DFT results

## Sc-Ir-Rh-Ga compound ScIrRhGa in #216, in the unit cell of ScIrCoGa
DFT (PBEsol) results
min. optical phonon freq. at Γ (imag. as negative): 186.9 cm^-1

## Ga2B4As3N3 in P3m1
DFT (PBEsol) results
min. optical phonon freq. at Γ (imag. as negative): -29.10 cm^-1

## AlIn3Se4 in Pm-3m
PET-OMat-S (machine-learned potential) results
min. optical phonon freq. at Γ (imag. as negative): -28.16 cm^-1

## wolframite-type ScTaO4 in #13, ε_biax = +1.5% in the (010) plane
HSE06 hybrid DFT results
min. optical phonon freq. at Γ (imag. as negative): 114.8 cm^-1